Computed values

Compound  Symmetry  System  Theory  Remark  Result
Mg2TaN3  No. 12  H interstitial defect (H_i)  r2SCAN with HSE06 band edges  -  transition level above valence band (+1/0) 2.13 eV; transition level below conduction band (+1/0) 0.00 eV
beta-Ga2O3  No. 12  S–Li defect pair (SO–LiGa)  PBE0  -  transition level above valence band (+2/0) 2.83 eV; transition level above valence band (0/-2) 2.92 eV
Ca5Ga2As6  Pbam  As vacancy, site 4h at 0.02 0.41 0.5  DD-RSH-CAM  -  transition level above valence band (+1/0) 0.48 eV; transition level below conduction band (+1/0) 0.28 eV; transition level above valence band (0/-1) 0.52 eV; transition level below conduction band (0/-1) 0.24 eV
wurtzite GaN  No. 186  Li–Cd defect pair (LiGa–CdGa)  r2SCAN meta-GGA  the host may rearrange around Cd_Ga–Li_Ga(0)  transition level above valence band (0/-2) 0.44 eV
KTP-type RbTiO(PO4)  -  substitutional Ta impurity at the Ti site (TaTi), site 4a at 0.13 0.5 0.57  r2SCAN with HSE06 band edges  further charges may be stable; Its formation energy is below zero at every Fermi level, so either the crystal takes up this defect in bulk, or a competing phase that would limit it isn't listed  transition level above valence band (+1/0) 3.63 eV; transition level below conduction band (+1/0) 1.16 eV
Mg2ZnP2  No. 156  Zn vacancy defect (VZn)  r2SCAN with HSE06 band edges  further charges may be stable  transition level above valence band (+4/+2) 0.03 eV; transition level below conduction band (+4/+2) 1.62 eV; transition level above valence band (+2/-2) 0.07 eV; transition level below conduction band (+2/-2) 1.58 eV
stannite Cu2CdGeTe4  -  H interstitial defect (H_i)  HSE06 hybrid DFT  -  transition level above valence band (+1/0) 0.67 eV; transition level below conduction band (+1/0) 0.02 eV
HTeO3  No. 33  H vacancy defect (VH), site 4a at 0.25 0.39 0.2  r2SCAN+rVV10 with HSE06 band edges  From another starting structure this defect rearranged the whole cell, so a lower form exists, its energies are upper limits, and its levels may be wrong  transition level above valence band (0/-1) 1.00 eV; transition level below conduction band (0/-1) 2.96 eV
beta-Y(BH4)3  -  substitutional Mg impurity at the Y site (MgY)  DD-RSH-CAM  -  transition level above valence band (+1/-1) 4.75 eV; transition level below conduction band (+1/-1) 3.41 eV
C14H14N12O6Zn  P-1  N vacancy, site 2i at 0.0 0.1 0.24  r2SCAN+rVV10 with HSE06 band edges  further charges may be stable  transition level above valence band (0/-1) 2.81 eV; transition level below conduction band (0/-1) 1.33 eV
alpha-Al2O3  R-3c  C on O's site next to Zr on Al's site  HSE06 hybrid DFT  C_O–Zr_Al(+5) may not be converged; C_O–Zr_Al(+4) may not be converged; the host may rearrange around C_O–Zr_Al(+4); the host may rearrange around C_O–Zr_Al(+5)  transition level above valence band (+5/+4) 1.28 eV; transition level below conduction band (+5/+4) 6.82 eV
Sr4Nb2O9  No. 176  Nb antisite on the Sr site (NbSr), site 2b at 0 0 0  HSE06 hybrid DFT  -  transition level above valence band (+3/+2) 3.27 eV; transition level below conduction band (+3/+2) 2.14 eV; transition level above valence band (+2/+1) 3.66 eV; transition level below conduction band (+2/+1) 1.76 eV; transition level above valence band (+1/0) 4.19 eV; transition level below conduction band (+1/0) 1.22 eV